{"compound": "Ge3Te4", "space_group": "R-3m", "method": "Boltzmann equation in r2SCAN+rVV10", "remark": "without scattering by electrons; metallic, and in good metals electrons carry most of the heat; the lattice part leaves out scattering by electrons, so may be too high", "charge-carrier thermal conductivity LσT at 300 K calculated with r²SCAN [W/mK]": 10.00, "ratio of maximum to minimum directional lattice thermal conductivity at 300 K from the Boltzmann transport equation with the r2SCAN functional": 4.32, "300 K lattice thermal conductivity (LTC) in the lowest-κ direction from r2SCAN Boltzmann transport calculations [W/mK]": 0.56, "direction-averaged lattice thermal conductivity κ_L at 300 K from dispersion-corrected r2SCAN [W/mK]": 1.8}
{"compound": "rhombohedral CuGeAsTe", "space_group": "R3m", "method": "Boltzmann equation in r2SCAN", "remark": "without scattering by electrons; metallic, and in good metals electrons carry most of the heat; the lattice part leaves out scattering by electrons, so may be too high", "charge-carrier thermal conductivity LσT at 300 K calculated with r²SCAN [W/mK]": 15.00, "ratio of maximum to minimum directional lattice thermal conductivity at 300 K from the Boltzmann transport equation with the r2SCAN functional": 1.06, "300 K lattice thermal conductivity (LTC) in the lowest-κ direction from r2SCAN Boltzmann transport calculations [W/mK]": 12.32, "average lattice thermal conductivity at 300 K (r2SCAN) [W/mK]": 12.8}